Simulation summary

When a FeSrN2(010) slab in P2_1/c, #14 (15.3 Å film) is calculated with DFT (LDA), the calculated band gap Eg is 0.0 eV.

We ran DFT-HSE06 on Au3Pd5 in Cmmm, #65 and found that its calculated band gap Eg is 0.0 eV.

We ran DFT-r2SCAN on In2PdZr in Cmcm, #63 and found that its calculated band gap Eg is 0.0 eV.

When a Ni4CoFe(110) slab in Pmm2, #25 (8.0 Å film) is calculated with HISS, the calculated band gap Eg is 0.0 eV.

When a ZnCaAs(010) slab in C2/m, #12 (6.3 Å film) is calculated with DFT-PBEsol (remark: doubtful: the gap is so narrow that the bands may be crossed or inverted), the calculated band gap Eg is 0.1 eV.

We ran BEEF-vdW on the (010) surface of Mg2ScSn3 in Cmmm (7.1 Å film) and found that its calculated band gap Eg is 0.0 eV.

We ran DFT (LDA) on KIrTe2 in C2/m and found that its calculated band gap Eg is 0.7 eV.

When an Au5Hf3(110) slab in P4/mmm, #123 (9.9 Å film) is calculated with r2SCAN+rVV10, the calculated band gap Eg is 0.0 eV.

We ran HSEsol on Pd in R-3m, #166 and found that its calculated band gap Eg is 0.0 eV. In experiments on Pd (Fm-3m), the band gap is 0 eV (a metal, no gap).

When AgCu3Pd10Mo2 in Amm2, #38 is calculated with DFT-HSE06, the calculated band gap Eg is 0.0 eV.

When HfMgN2 in Fdd2, #43 is calculated with DFT-HSE06, the calculated band gap Eg is 3.6 eV.

We ran DFT-HSE06 on an ordered ZnS0.4Te0.6(100) slab in I-4m2, #119 (8.2 Å film) and found that its calculated band gap Eg is 2.4 eV.

We ran HISS+SOC on a (100) film of IrZn8 (about 8 Å thick ({110} on the underlying cubic axes), with Cd for the outermost Zn) and found that its calculated band gap Eg is 0.0 eV.

We ran HSEsol on Na2RbCs3As2 in P3m1, #156 and found that its calculated band gap Eg is 0.7 eV.

We ran TASK on a Sc6Sb3AsSe2(010) slab in C2/m, #12 (17.7 Å film) and found that its calculated band gap Eg is 0.0 eV.

When an atomically thin sheet of As2Se3 in P-3m1, #164 (1 layer) is calculated with evGW0@PBEsol, the calculated band gap Eg is 1.2 eV. Measurements on bulk As2Se3 (amorphous) find an optical gap of 1.76 eV (Tauc plot).

When a (10-10) thin film of BiMg5 (about 8 Å thick ({11-20} on the underlying hexagonal axes), with Cd for the outermost Mg) is calculated with DFT-HSE06, the calculated band gap Eg is 0.0 eV.

We ran DFT-HSE06 on a ZnMg3Ca(010) slab in P2_1/m, #11 (6.4 Å film) and found that its calculated band gap Eg is 0.0 eV.

We ran HSE12 on a (0001) thin film of Sn3Ni2 (about 11 Å thick) and found that its calculated band gap Eg is 0.0 eV.

We ran DFT-HSE06 on the (100) surface of V2WSi2 in P4/mbm (9.7 Å film) and found that its calculated band gap Eg is 0.0 eV.

We ran DFT-HSE06 on a (001) thin film of Mo (about 8 Å thick, with Nb for the outermost Mo) and found that its calculated band gap Eg is 0.0 eV.

We ran DFT-HSE06 on a Bi5Au3Sb(10-10) slab in P31m, #157 (5.9 Å film) and found that its calculated band gap Eg is 0.0 eV.

We ran DFT-HSE06 on ScLaO2S in Cmcm, #63 and found that its calculated band gap Eg is 3.6 eV.

We ran DFT-HSE06 on a D019 AlNi3(0001) slab (8.1 Å film) and found that its calculated band gap Eg is 0.0 eV. Experiment gives bulk AlNi3 (Cu3Au type, Pm-3m) a band gap of 0 eV (a metal, no gap).

When the (10-10) surface of Y3CuAl3Si2 in P-62m (5.9 Å film) is calculated with HISS, the calculated band gap Eg is 0.0 eV.

We ran HSE06+D3(BJ) on an atomically thin sheet of In2Sb4Se4Te5 in Cm, #8 (1 layer) and found that its calculated band gap Eg is 0.8 eV.

We ran DFT-HSE06 on an Ag2CaGe2(100) slab in I4/mmm, #139 (8.6 Å film) and found that its calculated band gap Eg is 0.0 eV.

When the (0001) surface of Au2Ga2Sn in P63/mmc (19.1 Å film) is calculated with DFT-HSE06, the calculated band gap Eg is 0.0 eV.

We ran DFT-HSE06 on Cd4BeTe5 in Imm2, #44 and found that its calculated band gap Eg is 1.8 eV.

When a Pd5Sc4Ca(110) slab in P4/mmm, #123 (7.0 Å film) is calculated with DFT-HSE06, the calculated band gap Eg is 0.0 eV.

When Ga4Rh5Mo in P4/mmm, #123 is calculated with DFT-HSE06, the calculated band gap Eg is 0.0 eV.

We ran DFT-PBEsol on Ti3Si2 in P4/mbm and found that its calculated band gap Eg is 0.0 eV.